Al substituting for Ru at the (10$\bar{1}$2) coherent twin boundary in hexagonal ruthenium [P6$_{3}$/mmc, hexagonal] was studied in PBEsol on r2SCAN geometries (remark: not checked against measurements; the reference site may not be converged), where its ΔE$_{seg}$ (smaller-volume site in the fault plane, negative = segregation favored) equals -0.534 eV.
Within PBEsol on rescaled r2SCAN geometries (VASP), Bi_Si at the (0001) double Shockley stacking fault (2SSF) of type (6,2) in hexagonal silicon carbide [P6$_{3}$mc, hexagonal] (4H polytype, Zhdanov numbers counted towards the Si face, charge +1) (remark: not checked against measurements; uncertain by about 0.01 eV from the potential step across the fault) is found to have a segregation energy (on the site nearest the fault plane, negative if bound, from the bulk's hexagonal site, from the side of the polar fault on which the guest's energy is lower) of 0.128 eV and a segregation energy (on the lowest site near the fault, negative if bound, from the bulk's hexagonal site, from the side of the polar fault on which the guest's energy is lower) of 0.064 eV.